First-principles data

| Compound | System | Method | Height of W relative to the top atomic plane of the clean surface [Å] | Shift of W from its lattice site [Å] | W–Si NN distance [Å] | W Bader charge [e] | Maximum displacement of the host atoms [Å] |
|---|---|---|---|---|---|---|---|
| W in place of one Ti atom 2.8 Å below the Si/Ti-terminated C54-TiSi2(131) surface | axes a < b < c | rev-vdW-DF2 | -2.86 | 0.04 | 2.56 | 0.09 | 0.05 |
| W in place of one Co atom in the top plane of the Co/Si-terminated CoSi2(110) surface | - | rev-vdW-DF2 | 0.12 | 0.54 | 2.43 | -0.02 | 0.89 |